- SiH2(NHtBu)2 adsorbed on chlorinated monoclinic HfO2(-111), with 2.3 terminal Cl and 6.9 bridging Cl per nm², molecularly adsorbed at 0.76 per nm²: r²SCAN+rVV10 shortest nonbonded distance from adsorbate H to surface Cl 2.64 Å, largest change in Si-H bond length on adsorption 0.012 Å
- SiMe3(OH) adsorbed on Si(100)-(2×1), with one Cl on each dimer atom, molecularly adsorbed at 0.85 per nm²: r²SCAN+rVV10 shortest nonbonded distance from adsorbate H to surface Cl 2.76 Å